Simulation summary

Compound & System & Theory & Remark & ΔE$_{pot}$(t = 97.76 fs) [eV] & ΔE$_{pot}$(t = 117.91 fs) [eV] & ΔE$_{pot}$(t = 138.57 fs) [eV] & ΔE$_{pot}$(t = 159.58 fs) [eV] & ΔE$_{pot}$(t = 180.8 fs) [eV] & ΔE$_{pot}$(t = 204.5 fs) [eV] \\
\hline
rearranged amorphous HfO$_{2}$ with F & recoil ejection of HfF from the surface, one trajectory at a recoil energy of 26.12 eV, collective outward-normal kick to HfF including bridging ligands, 4 Hf-O, 2 Hf-F and 1 F-Hf surface bonds, Hf 3.49 Å below the highest atom, 1.19 nm² cell, 0 K & r2SCAN molecular dynamics & a learned potential made the glass & 10.21 & 11.84 & 12.39 & 13.53 & 14.87 & 16.49 \\